Task: estimate the MACE-MPA-0 (machine-learned potential) result for Ag4Pb2Se3S3 (Cm) (1 + 1 superlattice).
Answer: bulk modulus B0 45 GPa

Task: estimate the DFT (PBEsol) result for CsBaSb (P63/mmc).
Answer: bulk modulus B0 23 GPa